Calculated properties

Task: estimate the GGA-PBEsol result for V_{Am}^0 in rocksalt americium monophosphide (32-atom supercell).
Answer: mean outward relaxation of the nearest neighbours around the defect 0.094 Å and largest displacement magnitude among host-lattice atoms 0.094 Å

Task: estimate the r²SCAN result for Hf_{Cr}^0 in trigonal CCr2Hf4N5 (P-3m1, trigonal) (48-atom supercell).
Answer: mean outward relaxation of the nearest neighbours around the defect 0.050 Å and largest displacement magnitude among host-lattice atoms 0.088 Å

Q: What does r²SCAN give for V_{In}^0 in tetragonal CuInSn2 (P4/mmm, tetragonal) (32-atom supercell)?
A: The mean outward relaxation of the nearest neighbours around the defect is -0.084 Å and the largest displacement magnitude among host-lattice atoms is 0.215 Å.

Task: estimate the r²SCAN result for V_{Zn}^0 in triclinic Ga4Mg3Zn (P-1, triclinic) (32-atom supercell).
Answer: mean outward relaxation of the nearest neighbours around the defect -0.097 Å and largest displacement magnitude among host-lattice atoms 0.325 Å

Task: estimate the r²SCAN result for V_{Si}^0 (site 3 of 5) in triclinic CGe10Si5 (P1, triclinic) (32-atom supercell).
Answer: mean outward relaxation of the nearest neighbours around the defect -0.161 Å and largest displacement magnitude among host-lattice atoms 0.390 Å

Task: estimate the GGA-PBEsol result for V_{P}^0 in tetragonal MnPRb (P4/nmm, tetragonal) (24-atom supercell).
Answer: mean outward relaxation of the nearest neighbours around the defect -0.022 Å and largest displacement magnitude among host-lattice atoms 0.070 Å

Q: What does r²SCAN give for V_{Sc}^0 (11-fold site) in trigonal Sb2Sc6W (P31m, trigonal) (27-atom supercell)?
A: The mean outward relaxation of the nearest neighbours around the defect is -0.022 Å and the largest displacement magnitude among host-lattice atoms is 0.373 Å.

Task: estimate the r²SCAN result for a neutral Ca vacancy in CaY2Pd (P4/mmm) (32-atom cell).
Answer: mean outward relaxation of the nearest neighbours around the defect -0.100 Å and largest displacement magnitude among host-lattice atoms 0.554 Å

Q: What does r²SCAN give for V_{Sn}^0 (next to 3 Au and 1 Cu) in triclinic Au4CuInSn6 (P1, triclinic) (24-atom supercell)?
A: The mean outward relaxation of the nearest neighbours around the defect is -0.058 Å and the largest displacement magnitude among host-lattice atoms is 2.990 Å.

Q: What does r²SCAN give for a neutral Al-on-Mn antisite in FeMnAl2 (P4/mmm) (32-atom cell) (remark: doubtful)?
A: The mean outward relaxation of the nearest neighbours around the defect is 0.054 Å and the largest displacement magnitude among host-lattice atoms is 0.103 Å.

Q: What does HSE give for a neutral C vacancy (next to 4 Si) in SiC (Amm2) (48-atom cell)?
A: The mean outward relaxation of the nearest neighbours around the defect is -0.070 Å and the largest displacement magnitude among host-lattice atoms is 0.256 Å.

Task: estimate the r²SCAN result for V_{Sr}^0 in orthorhombic NaO6Ru2Sr (Pmc21, orthorhombic) (40-atom supercell).
Answer: mean outward relaxation of the nearest neighbours around the defect 0.057 Å and largest displacement magnitude among host-lattice atoms 0.273 Å

Q: What does r²SCAN give for Al_{In}^0 in tetragonal AlAs4Ga2In (I-4, tetragonal) (32-atom supercell)?
A: The mean outward relaxation of the nearest neighbours around the defect is -0.128 Å and the largest displacement magnitude among host-lattice atoms is 0.130 Å.

Task: estimate the r²SCAN result for Vac_{Li}^0 in tetragonal LiO2V (I41/amd, tetragonal) (32-atom supercell).
Answer: mean outward relaxation of the nearest neighbours around the defect 0.046 Å and largest displacement magnitude among host-lattice atoms 0.098 Å

Q: What does r²SCAN give for V_{Ta}^0 in tetragonal C2NbTa (P4/nmm, tetragonal) (32-atom supercell)?
A: The mean outward relaxation of the nearest neighbours around the defect is 0.043 Å and the largest displacement magnitude among host-lattice atoms is 0.098 Å.

Task: estimate the r²SCAN result for V_{Pd}^0 (next to 3 Lu and 6 Sn) in trigonal LuPdSn (P31m, trigonal) (27-atom supercell).
Answer: mean outward relaxation of the nearest neighbours around the defect -0.047 Å and largest displacement magnitude among host-lattice atoms 0.097 Å

Task: estimate the r²SCAN result for V_{In}^0 in tetragonal AgGeInSe4 (I-4, tetragonal) (35-atom supercell).
Answer: mean outward relaxation of the nearest neighbours around the defect -0.658 Å and largest displacement magnitude among host-lattice atoms 1.084 Å

Task: estimate the r²SCAN result for V_{Pd}^0 in tetragonal Hf3MgPd4 (P4/mmm, tetragonal) (32-atom supercell).
Answer: mean outward relaxation of the nearest neighbours around the defect -0.034 Å and largest displacement magnitude among host-lattice atoms 0.065 Å

Q: What does r²SCAN give for a neutral Au vacancy in AuAgCu2 (P4/mmm) (32-atom cell)?
A: The mean outward relaxation of the nearest neighbours around the defect is -0.047 Å and the largest displacement magnitude among host-lattice atoms is 0.098 Å.

Q: What does r2SCAN+D3(BJ) give for V_{Se}^0 (site 4 of 4) in trigonal HfPt4S2Se8 (P-3m1, trigonal) (45-atom supercell)?
A: The mean outward relaxation of the nearest neighbours around the defect is -0.014 Å and the largest displacement magnitude among host-lattice atoms is 0.149 Å.

Task: estimate the r²SCAN result for a neutral Te-on-Hg antisite in Cd2HgTe3 (P-4m2) (24-atom cell).
Answer: mean outward relaxation of the nearest neighbours around the defect 0.132 Å and largest displacement magnitude among host-lattice atoms 0.638 Å

Task: estimate the r²SCAN result for V_{Hg}^0 in tetragonal BeGeHgSe4 (I-4, tetragonal) (35-atom supercell).
Answer: mean outward relaxation of the nearest neighbours around the defect -0.229 Å and largest displacement magnitude among host-lattice atoms 0.252 Å

Task: estimate the r²SCAN result for Ga_{In}^0 (site 1 of 2) in monoclinic Al3Ga3In2P8 (Pm, monoclinic) (32-atom supercell).
Answer: mean outward relaxation of the nearest neighbours around the defect -0.123 Å and largest displacement magnitude among host-lattice atoms 0.157 Å

Task: estimate the r²SCAN result for V_{Mn}^0 (site 3 of 4) in tetragonal InMn7N2 (P4/mmm, tetragonal) (40-atom supercell).
Answer: mean outward relaxation of the nearest neighbours around the defect 0.026 Å and largest displacement magnitude among host-lattice atoms 0.066 Å

Task: estimate the GGA-PBEsol result for V_{Ni}^0 (4-fold site) in tetragonal CoNi3Si4Zr2 (P-4m2, tetragonal) (40-atom supercell).
Answer: mean outward relaxation of the nearest neighbours around the defect -0.245 Å and largest displacement magnitude among host-lattice atoms 0.247 Å

Q: What does r²SCAN give for a neutral Sb-on-As antisite in PtSbAs (P213) (48-atom cell)?
A: The mean outward relaxation of the nearest neighbours around the defect is 0.085 Å and the largest displacement magnitude among host-lattice atoms is 0.117 Å.

Task: estimate the r²SCAN result for a neutral S vacancy (6-fold site) in Ca6HfS8 (Fm-3m) (30-atom cell).
Answer: mean outward relaxation of the nearest neighbours around the defect -0.011 Å and largest displacement magnitude among host-lattice atoms 0.013 Å

Task: estimate the r²SCAN result for Ni_{S}^0 (4-fold site) in cubic AuNi4S8 (F-43m, cubic) (26-atom supercell).
Answer: mean outward relaxation of the nearest neighbours around the defect 0.090 Å and largest displacement magnitude among host-lattice atoms 0.146 Å

Task: estimate the r²SCAN result for Si_{Sn}^0 in tetragonal Si9Sn (I-4, tetragonal) (40-atom supercell).
Answer: mean outward relaxation of the nearest neighbours around the defect -0.175 Å and largest displacement magnitude among host-lattice atoms 0.175 Å

Task: estimate the r²SCAN result for V_{Rb}^0 in monoclinic GaPRb (C2/m, monoclinic) (36-atom supercell).
Answer: mean outward relaxation of the nearest neighbours around the defect -0.076 Å and largest displacement magnitude among host-lattice atoms 0.529 Å

Q: What does r²SCAN give for V_{P}^0 (site 3 of 3) in orthorhombic AsIn6P5 (Pmm2, orthorhombic) (24-atom supercell)?
A: The mean outward relaxation of the nearest neighbours around the defect is -0.176 Å and the largest displacement magnitude among host-lattice atoms is 0.658 Å.

Q: What does r²SCAN give for Mg_{Y}^0 in trigonal CuIrMg3Y3Zn (P3, trigonal) (27-atom supercell)?
A: The mean outward relaxation of the nearest neighbours around the defect is -0.039 Å and the largest displacement magnitude among host-lattice atoms is 0.124 Å.